{"formula": "TaMoGa", "sg": "I4mm", "xc": "PBEsol", "Θ_D (elastic) [K]": 384.7}
{"formula": "Ba2Mg", "sg": "I4/mmm", "xc": "HSE06", "Θ_D (elastic) [K]": 142.0}
{"formula": "ordered In0.5GaAl0.5O3", "sg": "R-3", "xc": "PBEsol", "Θ_D (elastic) [K]": 595.9}
{"formula": "ZnNa2GeCl6", "sg": "R3", "xc": "PBEsol", "Θ_D (elastic) [K]": 173.4}
{"formula": "ZnNiRhCa2", "sg": "Imm2", "xc": "PBEsol", "Θ_D (elastic) [K]": 311.6}
{"formula": "YCaSeS", "sg": "R3m", "xc": "HSE06", "Θ_D (elastic) [K]": 382.5}
{"formula": "GaAg2Ce", "sg": "Fm-3m", "xc": "r2SCAN", "Θ_D (elastic) [K]": 111.9}
{"formula": "ordered GaP0.25As0.75", "sg": "P-4m2", "xc": "PBEsol", "Θ_D (elastic) [K]": 354.1}